formula; space group; method; result
BiLa₂As₃; No. 44; r²SCAN+rVV10; "effective hole mass parallel to a 0.24 m_0; effective mass of holes in the c direction 0.32 m_0; hole effective mass along the b axis 2.3 m_0"
MnBi₄Se₇; No. 12; r²SCAN+rVV10; "hole mass 16° off [101̄] 0.95 m_0; hole mass 12° off [101] 1.1 m_0; hole effective mass along the b axis 1.9 m_0"
ScHo₂K₃O₆; No. 12; r²SCAN; "effective hole mass parallel to a 1.5 m_0; hole effective mass along the b axis 1.6 m_0; mh* (⊥ ab plane) 7.7 m_0"
PtMnCa₂O₆; No. 12; r²SCAN+U; "hole effective mass along the b axis 1.7 m_0; hole eff. mass (4° from c) 2.5 m_0; hole mass 4° off the bc-plane normal 5.8 m_0"
Mg₂C₃; No. 58; r²SCAN; "effective mass of holes in the c direction 0.55 m_0; effective hole mass parallel to a 1.8 m_0; hole effective mass along the b axis 15 m_0"
LiH₆I; No. 71; r²SCAN+rVV10; "effective hole mass parallel to a 0.79 m_0; hole effective mass along the b axis 5.4 m_0; effective mass of holes in the c direction 37 m_0"
C₅H₁₁NO; No. 43; r²SCAN+rVV10; "hole effective mass along the b axis 2.9 m_0; effective mass of holes in the c direction 2.9 m_0; effective hole mass parallel to a 5.2 m_0"
C16H16N2O4S; P21; r²SCAN+rVV10; "effective hole mass parallel to a 2.9 m_0; hole effective mass along the b axis 4.5 m_0"